1. gas-phase dissociative ionization e⁻ + BH3(OMe2) → BH2(OMe2) + H⁺ + 2 e⁻: ωB97M-V//ωB97X-D3(BJ) (remark: not checked against measurements) thermochemical threshold at 0 K 17.85 eV
2. stack of two oppositely oriented HfS$_2$ monolayers halfway between the AbC AcB and AbC BaC arrangements, 8 GPa pressure applied perpendicular to the layers, first letter is the lowest site, anion sites in capitals: LDA (remark: not checked against measurements) total energy (enthalpy) minus that of the AbC AcB stacking 50.96 meV per unit cell, interlayer distance between facing atomic planes 2.488 angstrom
3. amorphous Al2O3 on amorphous InGaZnO4, Ga atom (bonded to 5 O at 1.86 to 2.02 Å; 0.9 Å into the amorphous InGaZnO4 from the interface) in a stack: PBEsol ΔSCF on HSE06 geometries (remark: atoms' shifts narrowly missed their lab check; one small model of the interface) Ga 2p XPS peak shift towards higher binding energy from the average position inside the amorphous InGaZnO$_4$ -0.18 eV, initial-state contribution to the Ga 2p core-level shift relative to the mean line inside the amorphous InGaZnO$_4$ -0.38 eV, Ga 2p final-state shift vs. the mean BE inside the a-InGaZnO$_4$ layer 0.20 eV
4. glassy Si$_3$N$_4$, reaction Si-N + NH3 → Si-NH2 + H-N of one molecule with one Si-N bond, for the bond with the lowest-energy transition state found: PBE0-D3(BJ) on r2SCAN+rVV10 geometries (remark: barely checked against measurements; a learned potential made the glass; probably about 0.2 eV too low, to judge by coupled cluster on molecules; the attacked bond doesn't fully break) barrier to reaction from the molecule's energetically most favourable state beside the bond 1.32 eV
5. wurtzite Ga$_{0.75}$Sc$_{0.25}$N containing 50 at.% aluminum relative to total cations, zero pressure, one Al$_{24}$Sc$_{12}$Ga$_{12}$N$_{48}$ SQS: r2SCAN+rVV10 average Born effective charge of Al perpendicular to the c axis 2.63 e, mean Z*$_{33}$ of Al (3 ∥ c) 2.75 e, average Born effective charge of Ga perpendicular to the c axis 2.63 e, mean Z*$_{33}$ of Ga (3 ∥ c) 2.74 e, average Born effective charge of Sc perpendicular to the c axis 2.99 e, mean Z*$_{33}$ of Sc (3 ∥ c) 3.28 e
6. isolated neutral N–Hf diatomic system, pair energy minus the sum of the isolated-atom energies, lowest state found: scalar-relativistic ωB97M-V (remark: not checked against measurements; lacks spin-orbit coupling, which matters here) interatomic potential at 0.8 Å 131.4 eV, interatomic potential at 0.9 Å 73.89 eV, interatomic potential at 1 Å 40.58 eV, interatomic potential at 1.1 Å 21.22 eV, interatomic potential at 1.2 Å 9.674 eV, interatomic potential at 1.3 Å 2.669 eV
7. gas-phase reaction Si(NH2)3(NMe2) → Si(NH2)3 + NMe2: PBE0-D3(BJ) (remark: not checked against measurements) enthalpy of bond dissociation at 298 K 392.6 kJ mol⁻¹, entropy of reaction, ΔS$_{rxn}$ (T = 298 K, P = 1 bar) 206 J/(mol K)
8. Rh in Fm-3m, Si migration by the vacancy mechanism, on Rh's site, paired with a vacancy of Rh: r2SCAN Bader charge of Si in the lowest-energy configuration 0.63 e, m_Si, lowest-energy state 0.0 Bohr magnetons, ΔV$_{rel}$ (ground state) -6.6 Å^3, shortest Si-Rh distance in the lowest-energy state 2.60 angstrom
9. non-crystalline InGaZnO$_4$, Ga atom (bonded to 4 O; 2.57 Å from the defect) at an O vacancy (charge +2; the missing O was bonded to 2 Ga and 1 Zn; nearest metals Zn at 1.6 Å, Ga at 2.3 Å, Ga at 2.3 Å, Ga at 2.6 Å and Ga at 3.2 Å): HSE06 on r2SCAN geometries (remark: such values missed their lab check; a learned potential made the glass) ⁷¹Ga NMR quadrupolar coupling parameter C_Q 26.8 MHz
10. Pca2₁ HfO$_2$ with 3.12% Sr on cation sites, compensated by vacancies on 1.56% of O sites, +1% biaxially strained (001) film, disorder represented by a single Hf$_{31}$SrO$_{63}$ SQS, concerted polarization flip via Pbcm as the oxygens pass between cations from one side of their plane to the other: r2SCAN+rVV10 (remark: this method missed its lab check; real films switch at far lower fields) forward intrinsic coercive field (maximum-slope estimate from the switching path) 17.8 MV/cm, E$_c$,int from the path's maximum slope, backward direction 17.7 MV/cm
11. OH-terminated amorphous Al$_2$O$_3$ (7.2 OH nm⁻²), reaction O-H* + SiH2Cl2 → O-SiH2Cl* + HCl, 1.11 nm² periodic slab model: ωB97M-V//r2SCAN+rVV10 (remark: not checked against measurements; one patch of a glass that a learned potential made; other bonds change too; the slab has a lower form) reaction energy to the adsorbed products, relative to the separated reactants -1.24 eV, ΔE$_r$ for non-interacting reactants going to non-interacting products -0.79 eV, desorption energy of the gaseous by-product 0.45 eV
12. wurtzite AlN containing 33.3 at.% lutetium relative to total cations, (0001) film, -1% epitaxial strain, one Al$_{32}$Lu$_{16}$N$_{48}$ SQS supercell, single-domain state: r2SCAN (remark: the same calculation in r2SCAN+rVV10 missed its lab check) effective thin-film piezoelectric coefficient d$_{33}$,f (substrate-clamped, along the surface normal) 7.27 pm/V
13. CuAl2 in I4/mcm, slip by 1/2[1-11] on (121), between atomic planes 1.17 Å apart: LDA on r2SCAN geometries (remark: not checked against measurements) γ$_{us}$ (normal and lateral relaxation) 902 mJ/m²
14. monoclinic HfO2 in P21/c, Ti on Hf's site, charge 0: r2SCAN (remark: such values missed their lab check, which had only other elements) initial-state Hf 4f BE shift vs. pristine bulk (one atom, 3.2 Å from defect center) 0.03 eV, initial-state Hf 4f core-level binding-energy shift relative to the perfect crystal, averaged over 3 atoms 3.4 Å from the defect center -0.02 eV, initial-state Hf 4f core-level binding-energy shift relative to the perfect crystal, averaged over 2 atoms 3.5 Å from the defect center -0.07 eV, initial-state Hf 4f BE shift vs. pristine bulk (one atom, 3.6 Å from defect center) -0.07 eV, initial-state Hf 4f BE shift vs. pristine bulk (one atom, 3.8 Å from defect center) 0.11 eV, initial-state Hf 4f BE shift vs. pristine bulk (one atom, 3.9 Å from defect center) 0.09 eV
15. clean (110) surface of molybdenum, surface Mo atom (bonded to 10 Mo, and to C and Mo of the adsorbate; level with the adsorbate-free surface's top heavy atom) beside the adsorbed product of the step Mo(CO)6 → Mo(CO)5* + CO*, θ = 0.89 nm⁻²: RPBE ΔSCF on r2SCAN+rVV10 geometries (remark: its lab check passed, but had no case like this; the product may have lower forms) Mo 3d5/2 core-electron binding energy (CEBE) from E$_F$ on a scale anchored to one measured line 227.69 eV, Mo 3d5/2 chemical shift referenced to the substrate's own Mo 3d5/2 line -0.21 eV
16. Ir5 cluster adsorbed on graphene, unreacted adsorbed state: r2SCAN+rVV10 (remark: this method missed its lab check; the flat form isn't level) energy of the heaped or upright form less the flat-lying form -1.34 eV
17. beta-Ga2O3 in C2/m, Al on Ga's site, tetrahedral Ga site, neutral, 1e20 defects/cm³: HSE06 (partly with r2SCAN force constants) + T-matrix and Boltzmann transport (remark: the same calculation in r2SCAN missed its lab check) mean defect-induced phonon scattering rate at 1.5 THz 0.19 ns⁻¹, mean defect-induced phonon scattering rate at 2 THz 0.73 ns⁻¹, mean defect-induced phonon scattering rate at 3 THz 3.2 ns⁻¹, mean defect-induced phonon scattering rate at 4 THz 16 ns⁻¹, mean defect-induced phonon scattering rate at 6 THz 48 ns⁻¹
18. non-crystalline In–Ga–Zn oxide with [In]:[Ga]:[Zn] = 1:3:2, O atom (bonded to 2 Ga and 2 Zn; 2.77 Å from the defect) at an O vacancy holding one H (charge -1; as H on metal; the missing O was bonded to 1 In and 2 Ga; nearest metals Ga at 1.8 Å, Ga at 2.0 Å, Ga at 2.8 Å, In at 3.0 Å and Zn at 3.3 Å): LAK on r2SCAN geometries (remark: such values missed their lab check; a learned potential made the glass; metals trap two of the electrons, and in HSE06 such forms are almost never as stable as charge +1; includes a lasting rearrangement of the glass) ¹⁷O quadrupolar coupling constant C_Q 3.37 MHz
19. bare TiN(100), ordered monolayer of the phosphonic acid C8H19O3P (R-PO(OH)2 → RPO3* + H2, R = octyl), 4.48 molecules per nm², 2 per cell: r2SCAN+rVV10 on rev-vdW-DF2 geometries (remark: this kind of calculation missed its lab check; such changes were mostly too negative) overlayer-induced change in work function ΔW 2.08 eV
20. amorphous SiO2 with 4.1 Si-CH3 per nm², F atom (in C4F5; bonded to C; F-C 1.36 Å; one of 4 alike) of reacted hexafluorobutadiene (split into C5H3F5 (with CH3 from the slab, with no bond to the surface) and F (on Si)), coverage 0.69 per nm²: HSE06 ΔSCF on r2SCAN+rVV10 geometries (remark: its lab check passed, but had no case like this; one small patch, and a learned potential made the glass; other products may be lower) F 1s core-level binding energy (CLBE, from the surface's pre-adsorption vacuum level, aligned to one measured peak) 692.19 eV
21. SiClCH3 adsorbed on Si/Ti-terminated Ti5Si3(0001): rev-vdW-DF2 (remark: the program warned about an electronic state; some starts fell apart, so it may be short-lived) intramolecular Si–Cl bond length of the adsorbed species 2.34 angstrom
22. the gas-phase dissociative electron attachment e⁻ + SnH2(CF3) → SnH(CF3) + H⁻: B2GP-PLYP-D3(BJ)//ωB97X-D3(BJ) (remark: not checked against measurements) thermochemical threshold at 0 K 1.27 eV
23. wurtzite ZnO doped with La (8.33% of cation sites), charge-compensated by cation vacancies (4.17% of cation sites), zero pressure, one Zn$_{42}$La$_4$O$_{48}$ SQS: PBEsol (remark: not checked against measurements) a-axis length 3.246 angstrom, cell parameter c 5.304 angstrom
24. gas-phase addition reaction of MoO$_2$I$_2$ with Si$_2$H$_6$ giving MoO(SiH$_3$O)(SiH$_3$)I$_2$: ωB97M-V//ωB97X-D3(BJ) (remark: not checked against measurements) ΔH of reaction at 298 K -83.9 kJ mol⁻¹, reaction Gibbs energy Δ$_r$G at 100 °C and 1 bar -25.0 kJ mol⁻¹, reaction Gibbs energy Δ$_r$G at 200 °C and 1 bar -8.4 kJ mol⁻¹, reaction Gibbs energy Δ$_r$G at 300 °C and 1 bar 8.2 kJ mol⁻¹, reaction Gibbs energy Δ$_r$G at 400 °C and 1 bar 24.7 kJ mol⁻¹